## AlSBr [C2/m], Ge<sub>Al</sub> defect, 1 in 12
HSE06+D3(BJ) results
theoretical occupied-unoccupied gap: 0.914 eV
net spin magnetization integrated over the cell: 1 Bohr magnetons
max. atomic spin moment m<sub>s</sub>: 0.211 Bohr magnetons

## Ga<sub>8</sub>Te<sub>3</sub>Se<sub>5</sub> [P3m1], P<sub>Se</sub> defect (site 5 of 5), 6.67% P
rev-vdW-DF2 results
remark: doubtful: the moment doesn't fit the electron count, so bands are partly filled on this k-mesh
theoretical occupied-unoccupied gap: 0.000 eV

## Cu2HgSnTe4 [I-42m], Ga substituting for Cu, 1 in 10
DFT (r2SCAN) results
theoretical occupied-unoccupied gap: 0.000 eV

## antiperovskite SnCa<sub>3</sub>O
r2SCAN+D3(BJ) results
theoretical occupied-unoccupied gap: 0.112 eV